First-principles data

## BiAl3In2Sb4 [R3m]
HSE06+D3 results
computed smallest direct gap: 1.09 eV
calculated density: 5.45 g/cm³
energy above the lowest-energy combination of other phases: 46 meV per atom

## ReF4 [I4/mmm]
HSE06 results
computed smallest direct gap: 3.03 eV
computed electronic band gap E_g with SOC included: 2.97 eV